According to HSE06 + SOC, electrons in Cu3NbSeS3 (R3m) has a S at carrier concentration 1e+18 cm⁻³ and T = 900 K of -744 uV/K, a S at carrier concentration 1e+19 cm⁻³ and T = 900 K of -546 uV/K, a S at carrier concentration 1e+20 cm⁻³ and T = 900 K of -348 uV/K and a S at carrier concentration 1e+21 cm⁻³ and T = 900 K of -157 uV/K.

At the r2SCAN + SOC level, positive charge carriers (holes) in AlSiSe (R-3m) shows a S at carrier concentration 1e+18 cm⁻³ and T = 900 K of 634 uV/K, a S at carrier concentration 1e+19 cm⁻³ and T = 900 K of 437 uV/K, a S at carrier concentration 1e+20 cm⁻³ and T = 900 K of 247 uV/K and a S at carrier concentration 1e+21 cm⁻³ and T = 900 K of 96 uV/K.

At the HSE06 + SOC level, positive charge carriers (holes) in barium metaniobate (Pmma) shows a S at carrier concentration 1e+18 cm⁻³ and T = 900 K of 825 uV/K, a S at carrier concentration 1e+19 cm⁻³ and T = 900 K of 627 uV/K, a S at carrier concentration 1e+20 cm⁻³ and T = 900 K of 428 uV/K and a S at carrier concentration 1e+21 cm⁻³ and T = 900 K of 229 uV/K.

At the r2SCAN + SOC level, positive charge carriers (holes) in boron thiophosphate (I222) shows a S at carrier concentration 1e+18 cm⁻³ and T = 900 K of 759 uV/K, a S at carrier concentration 1e+19 cm⁻³ and T = 900 K of 560 uV/K, a S at carrier concentration 1e+20 cm⁻³ and T = 900 K of 362 uV/K and a S at carrier concentration 1e+21 cm⁻³ and T = 900 K of 167 uV/K.

At the HSE06 + SOC level, conduction-band electrons in ZnC8O4F4·4H2O (P-1) (remark: The electrons are so heavy that they may hop rather than move in bands, which the calculation assumes) shows a S at carrier concentration 1e+18 cm⁻³ and T = 900 K of -746 uV/K, a S at carrier concentration 1e+19 cm⁻³ and T = 900 K of -548 uV/K, a S at carrier concentration 1e+20 cm⁻³ and T = 900 K of -349 uV/K and a S at carrier concentration 1e+21 cm⁻³ and T = 900 K of -141 uV/K.

At the HSE06 + SOC level, conduction-band electrons in C40 molybdenum disilicide shows a S at carrier concentration 1e+18 cm⁻³ and T = 900 K of -3 uV/K, a S at carrier concentration 1e+19 cm⁻³ and T = 900 K of -269 uV/K, a S at carrier concentration 1e+20 cm⁻³ and T = 900 K of -256 uV/K and a S at carrier concentration 1e+21 cm⁻³ and T = 900 K of -122 uV/K.

According to HSE06 + SOC, holes in rhombohedral BaBiO3 (R-3) has a S at carrier concentration 1e+18 cm⁻³ and T = 900 K of -57 uV/K, a S at carrier concentration 1e+19 cm⁻³ and T = 900 K of 374 uV/K, a S at carrier concentration 1e+20 cm⁻³ and T = 900 K of 331 uV/K and a S at carrier concentration 1e+21 cm⁻³ and T = 900 K of 131 uV/K.

According to r2SCAN + SOC, positive charge carriers (holes) in Sn2AgAs3 (Cc) (remark: The undoped crystal's own electrons and holes change the coefficient by 10 μV/K or more up to 10¹⁹ per cm³ at 300 K, up to 10²⁰ at 600 K and up to 10²⁰ at 900 K, and the second set's often at heavier doping and lower temperature too. Those values, of which some even have their sign reversed, hang on the overlap, and on giving electrons and holes the same relaxation time. r2SCAN can close a real gap. HSE06 gives these bands a gap of 0.04 eV) has a S at carrier concentration 1e+18 cm⁻³ and T = 900 K of -50 uV/K, a S at carrier concentration 1e+19 cm⁻³ and T = 900 K of -40 uV/K, a S at carrier concentration 1e+20 cm⁻³ and T = 900 K of 50 uV/K and a S at carrier concentration 1e+21 cm⁻³ and T = 900 K of 75 uV/K.